Computed values

formula, symmetry, system, theory, remark, result
ferroelectric LiNbO3, R3c, Cu on Nb's site, r2SCAN with HSE06 band edges, less sure for a partly filled d or f shell; the host's gap is unsure; this method missed its lab check, transition level above valence band (-2/-3) 2.65 eV; transition level below conduction band (-2/-3) 2.38 eV; transition level above valence band (-3/-4) 3.85 eV; transition level below conduction band (-3/-4) 1.18 eV
cubic Ir (iridium), #225, "cleavage through a sheet of Mg on Ir sites in the (111) plane, 3.91 Mg atoms/nm² (1 per 4 primitive surface cells), charge-neutral supercell, cleaved between atomic layers 2.22 Å apart", RPBE on rescaled r2SCAN geometries, not checked against measurements, "change in the rigid work of separation per Mg atom (from the pure crystal's) 0.00 eV; peak traction (in rigid separation, estimated at r2SCAN's peak opening) 35.1 GPa; relative change in the peak traction (from the pure crystal's, estimated at r2SCAN's peak opening) -6.0 %"
Si at the Σ19 (331)[1-10] symmetric tilt grain boundary in fcc Al, -, 1.15 solute atoms per nm², GGA-PBEsol, the same calculation in r2SCAN missed its lab check, segregation energy from its most stable site in bulk Al (negative if bound) (most stable site) -0.26 eV
cubic ordered Mg0.125Zn0.875Se, #216, "Fe_Zn, ordered alloy, 24g site, 4 Se neighbours at a mean 2.46 Å", r2SCAN with HSE06 band edges, this method missed its lab check, highest stable charge 1 e; lowest stable charge 0.00 e
CH3N(CH)CH/RuAl(110) with mixed Al/Ru termination, -, -, rev-vdW-DF2, this method missed its lab check, "formation energy (against CH4(g), NH3(g) and H2(g)) 3.09 eV"
Si vacancy near the interface between SiO2 and relaxed Si0.5Ge0.5(001), -, "4.9 Å deep in Si0.5Ge0.5 from interface 2, site coordinated by 2 Ge and 2 Si", HSE, one site in one model; the defect moves or rebonds away from this site; its rebonding leaves an atom further out short of a bond; this method missed its lab check; includes rebonding, mass-weighted displacement ΔQ between the charge states (0/-2) 19.2 amu^½ Å
4H-carborundum, #186, "Mg_Si–Sc_Si pair, 4H polytype, charge 0, spin 3/2, on the hexagonal site of Si and the quasi-cubic site of Si, about Cs symmetry, nucleus: Si with 4 C at 1.82 to 1.88 Å, 3.95 Å from the atom with the most spin, mean of 2 alike", r2SCAN on HSE06 geometries, the ground state is unsure; the isotropic part lacks core polarization, isotropic ²⁹Si hyperfine coupling a 8.29 MHz; axial ²⁹Si hyperfine coupling b (A∥ = a + 2b) -0.56 MHz
H-covered (2×2)-In0.5Ga0.5P(001), -, "band of the umbrella of CH3 bonded to Zn (one mode per cell) at the reacting site after the step Zn(CH3)2(g) + H* → ZnCH3* + CH4(g) (at a surface P atom; with one H on each dimer), supercell cross-section 1.3 nm²", rev-vdW-DF2, not checked against measurements; the product may have lower forms, "infrared intensity (per cell, field normal to the surface) 0.1 km/mol"
amorphous In-Zn-O with In:Zn = 1:2, -, "O atom (bonded to 1 In and 3 Zn at 1.95 to 2.18 Å), quenched, defect-free, sample ID 6", r²SCAN, such values missed their lab check; a learned potential made the glass, quadrupole coupling C_Q of ¹⁷O -1.49 MHz; field-gradient asymmetry η 0.25
hafnon (hafnium(IV) silicate), -, "Mn_Hf, total magnetic moment 5 μB for q = +2 and 4 μB for q = +1", HISS, the spin is unsure, mass-weighted displacement ΔQ between the charge states (+2/+1) 5.24 amu^½ Å; largest displacement of an atom between the charge states (+2/+1) 0.80 Å
amorphous La2Si2O7, -, "reaction Si-O + HF → Si-F + H-O of one molecule with one Si-O bond, at one 1.61 Å bond picked for a low transition state, with the attacked Si bonded to 4 O, and the leaving O to 1 Si and 2 La at angles of 121° and 125° to the bond", r2SCAN+rVV10, not checked against measurements; a learned potential made the glass; other bonds change too; the search is unsure in glasses with a metal, energy of the molecule beside the bond before it reacts (relative to the free gas and the empty glass) -0.64 eV
orthorhombic Si2N2O (disilicon dinitride oxide), #36, "sinoite-type structure with c < b < a, uniaxial tensile loading along [010], all other stress components relaxed to zero", r²SCAN, -, strain energy (at 1% tensile strain) 0.8 meV/atom; strain energy (at 2.5% tensile strain) 5.3 meV/atom; strain energy (at 5% tensile strain) 21.5 meV/atom; strain energy (at 7.5% tensile strain) 48.6 meV/atom; strain energy (at 10% tensile strain) 86.2 meV/atom; strain energy (at 12.5% tensile strain) 133.4 meV/atom
homogeneous gas-phase protolytic reaction between SiH(CH3)2(OH) and H2O producing SiH(CH3)(OH)2 and CH4, -, -, PW6B95-D3(BJ)//ωB97X-D3(BJ), the same calculation in ωB97M-V missed its lab check on activation energies, "activation enthalpy at 298 K (from separated reactants, singlet path) 161.2 kJ/mol"
Si (elemental silicon), -, "Au_Si–Fe_i pair, charge +1, spin 1, about Cs symmetry, nucleus: Fe with 9 Si at 2.42 to 2.86 Å and 1 Au at 2.59 Å, part of the defect and with the most spin", r2SCAN on HSE06 geometries, "transition-metal guests' couplings missed their lab check; may be spin-contaminated; the orbital term is left out, and may be large", isotropic ⁵⁷Fe hyperfine coupling a -1.09 MHz; axial ⁵⁷Fe hyperfine coupling b (A∥ = a + 2b) 1.76 MHz
"fully NH-covered TiN(111), with NH on the N sites that continue the bulk lattice", -, "N atom (in C8H24N4Ta; bonded to 2 C and Ta; accepting an H bond from N; one of 4 alike) of the adsorbed product of the step N-H* + Ta(NMe2)5 → N-Ta(NMe2)4* + HNMe2, adsorbate coverage of 1.08 per nm²", r2SCAN ΔSCF on r2SCAN+rVV10 geometries, "its lab check passed, but had no case like this; an idealized termination; the product may have lower forms", initial-state part of the N 1s shift (relative to the substrate's own line) -0.32 eV
bare anatase TiO2(101), -, "reaction Si2Cl6 → SiCl3* + SiCl3* (dissociative adsorption; SiCl3 = trichlorosilyl), slab area 1.16 nm² per cell", r2SCAN+rVV10, this method missed its lab check on barriers, activation barrier (from the adsorbed state) 1.23 eV; transition-state energy (relative to the separated reactants) 0.38 eV; reverse barrier 1.34 eV; overall barrier (largest rise from any state to a later one) 1.23 eV